| crystal | space group | theory | remark | net magnetization [μ_B/atom] |
|---|---|---|---|---|
| Cu16HgZn7Si8S32 | Cm | r2SCANh | - | 0.00 |
| W7Mo5 | Cmmm | DFT-r2SCAN | - | 0.00 |
| BaRhIn6 | P4/mmm | DFT-r2SCAN | - | 0.00 |
| Ba2ThHf6O16 | R-3 | DFT-r2SCAN | - | 0.00 |
| Ca4Zr3TiO12 | I4mm | r2SCAN+rVV10 | - | 0.00 |
| half-Heusler MgNiSb | - | r2SCANh | - | 0.00 |
| NaTiBO4 | I-4 | DFT-r2SCAN | - | 0.00 |
| Ti5C3As2 | R-3m | DFT-r2SCAN | - | 0.00 |
| CsBiMgSe3 | Cmcm | r2SCANh | - | 0.00 |
| BaCo2Nb2O8 | I41/acd | r2SCAN+U | - | 0.00 |
| Ti3Sn2O10 | P-421m | DFT-r2SCAN | - | 0.00 |
| AgCd2AlS4 | I-42m | DFT-r2SCAN | - | 0.00 |
| ScHf4N6 | Cmcm | DFT-r2SCAN | - | 0.00 |
| ScCoSi | P4/nmm | DFT-r2SCAN | the magnetic order is undecided | 0.00 |
| MnCo5Ga2 | I4/mmm | DFT-r2SCAN | - | 1.31 |
| La2Ni2In | P4/mbm | r2SCAN+rVV10 | - | 0.00 |
| Ta5W | C2/m | DFT-r2SCAN | - | 0.00 |
| Dy5Mo2O12 | C2/m | DFT-r2SCAN | 4f moments left out; the magnetic order is undecided | 0.05 |
| Y6GaSe3S2 | C2/m | r2SCAN+rVV10 | - | 0.00 |
| In3Te2 | R-3m | r2SCAN+rVV10 | - | 0.00 |
| Ir7MoN16 | P1 | HSEsol | - | 0.00 |
| Tm2AlTe | Cmcm | r2SCAN+rVV10 | 4f moments left out | 0.00 |
| TaNiB | Cmcm | DFT-r2SCAN | - | 0.00 |
| Ca2Ge3O8 | C2/m | r2SCAN+rVV10 | - | 0.00 |